DFT results

Within harmonic transition-state theory on r2SCAN+rVV10//rev-vdW-DF2, the reaction Zr(CH3O)(MeCp)2(CH3)* → Zr(cyclo[C(CH2)CHCHCHCH])(CH3O)(MeCp)(CH3)* + H* on Si-terminated ZrSi2(021) (axes c < a < b) (remark: the same calculation in rev-vdW-DF2 missed its lab check on barriers) is found to have a log10(k1/s⁻¹), forward step, T = 200 °C of -1.5, a log10(k1/s⁻¹), forward step, T = 300 °C of 0.9, a log10(k1/s⁻¹), forward step, T = 400 °C of 2.7, a lg(k_rev/s⁻¹) at 300 °C, site-normalised, unit coverages of -0.7 and a log10 of the reaction probability per incident gas molecule at 300 °C of -4.9.
An O atom (bonded to 1 In and 2 Ga at 1.87 to 2.14 Å) in amorphous phase of In-Ga-Zn-O with 2:3:1 cation stoichiometry (defect-free quenched configuration #8) was studied in r2SCAN with semicore states (remark: such values missed their lab check; a learned potential made the glass), where its ¹⁷O quadrupolar coupling constant C_Q equals 5.60 MHz.
adsorbed WCl5 on fluorinated bixbyite-phase Y2O3(111) with a bridging F density of 3.1 nm⁻² (associative (non-dissociative) adsorption at 0.52 nm⁻²) was studied in rev-vdW-DF2//r2SCAN+rVV10 (remark: not checked against measurements), where its adsorption energy (negative if bound) equals -2.97 eV.
Zr-site Mo (MoZr) in m-ZrO2 (charge +1, spin 1/2, about C1 symmetry, nucleus: O with 3 Zr at 2.17 to 2.29 Å, 1 Mo at 2.19 Å and 1 O at 2.43 Å, 2.19 Å from the atom with the most spin) was studied in hybrid DFT (HSE06), where its ¹⁷O principal hyperfine coupling constant (smallest in magnitude) equals 2.41 MHz, its ¹⁷O A-tensor eigenvalue of intermediate magnitude equals -2.91 MHz, its ¹⁷O principal hyperfine coupling constant (largest in magnitude) equals 6.21 MHz and its A_iso^core(¹⁷O) equals -0.46 MHz.
Within DFT (r2SCAN), migration of the Rh interstitial in IrO2 (P42/mnm, #136) (remark: not checked against measurements) is found to have a migration energy along [001] of 0.15 eV, an activation energy for migration in three dimensions of 1.89 eV and a highest saddle-point energy along the Rh diffusion path relative to bulk Rh of 5.06 eV.
Within harmonic transition-state theory on RPBE//rev-vdW-DF2, the elementary step H2* → 2 H* on the Si-terminated (112) surface of tetragonal WSi2 bearing 9.6 preadsorbed Cl per nm² (cell cross-section 1.24 nm^2) (remark: the barrier may be far too high, as the path may not begin at the reactant's lowest pose; the saddle has no imaginary mode on a rigid slab; the surface itself rearranges; counts from the reactant's rearranged layer; the search may have missed a lower arrangement of the layer; may include a further rebuilding of the surface; DFT didn't follow the whole path) is found to have a log10 of the reactive sticking coefficient at 300 °C, neglecting site blocking by the layer of -10.5.
P on Ge's site next to Sb on Ge's site in diamond-cubic Ge (Fd-3m) (in its lowest form at each charge) was studied in hybrid DFT (HSE06), where its hydrostatic strain-induced shift in formation energy for charge state q = 0 at ΔV/V = -1.5% equals 54 meV, its hydrostatic strain-induced shift in formation energy for charge state q = 0 at ΔV/V = +1.5% equals -55 meV, its ΔEf at -2% biaxial strain in the (001) plane, lowest-energy defect orientation, q = 0 equals 72 meV, its ΔEf at +2% biaxial strain in the (001) plane, lowest-energy defect orientation, q = 0 equals -115 meV, its E_form(ε = -1%) − E_form(ε = 0), uniaxial σ ∥ [110], q = 0, lowest-energy orientation equals -9 meV and its E_form(ε = +1%) − E_form(ε = 0), uniaxial σ ∥ [110], q = 0, lowest-energy orientation equals -56 meV.
Within DFT (r2SCAN), a vacancy on the Al sublattice neighboring C at an interstitial site (V_{Al}–C_{i}) in Al3Ni (Pnma, #62) (vacant Al 4c position) is found to have a relaxation volume in a 192-site supercell of -0.6 Å^3, a distance from the point-defect atom to the closest nickel atom of 1.95 Å, a d(C–vac) of 1.66 Å and a Bader charge on the C point-defect atom of -2.45 e.
Within DFT (PBEsol), perovskite-phase CaTiO3 with Bi occupying 1 of the Ca sites and Sc occupying 1 of the Ti sites in 8 formula units (single stress-free SQS cell, P1, axes apc ≤ bpc ≤ cpc) (remark: the same calculation in r2SCAN+rVV10 missed its lab check; the perovskite cell's tilts and polarity may come from its cation order; functionals disagree on how polar it is; the cell is polar, so this may be a frozen ferroelectric's response) is found to have a soft-mode wavenumber along a of 107 cm⁻¹, a b-axis soft-mode frequency of 92 cm⁻¹, a soft phonon frequency for polarization along c of 127 cm⁻¹, a Δε_soft/ε_ion along a of 0.48, a ratio of the soft-mode dielectric strength to the ionic permittivity along b of 0.16 and a fraction of the c-axis ionic permittivity due to the soft mode of 0.22.
Within r2SCAN molecular dynamics, the recoil ejection of HfCl2 from the surface of amorphous HfO2 with 6.7 OH per nm², then modified (added HCl: 5.0 per nm²) (HfCl2 pushed outward along the surface normal as a whole, 4 Hf-O and 1 Hf-Cl bonds to the substrate, Hf 1.85 Å under the highest atom, 1.19 nm² surface cell, 0 K) (remark: not checked against measurements; a learned potential made the glass) is found to have an estimated outward kinetic energy of the ejected HfCl3(OH) after a recoil of 7.519 eV of 0.44 eV, an estimated outward kinetic energy of the ejected HfCl3(OH) after a recoil of 8.178 eV of 0.99 eV, an estimated outward kinetic energy of the ejected HfCl3(OH) after a recoil of 13.63 eV of 5.11 eV and an estimated outward kinetic energy of the ejected HfCl3(OH) after a recoil of 22.71 eV of 12.63 eV.
An ordered monolayer of the alcohol C12H26O (R-OH → RO* + ½ H2, R = dodecyl) on bare Co(0001) (5.44 molecules per nm², 2 per cell) was studied in optB88-vdW on rev-vdW-DF2 geometries (remark: not checked against measurements; uncertain by about 0.2 μB), where its adsorbate-induced shift in the spin moment of the FM slab equals 0.0 μB per molecule.
Ga on Si's site next to S on Si's site in diamond cubic Si (Fd-3m) (charge 0, spin 1/2, about C3v symmetry) was studied in DD-PBE0 on HSE06 geometries (remark: probably depends on the cell's size), where its total spin population on the Ga atoms equals 0.02 electrons, its total spin population on the S atoms equals 0.05 electrons and its total spin population on the Si atoms equals 0.93 electrons.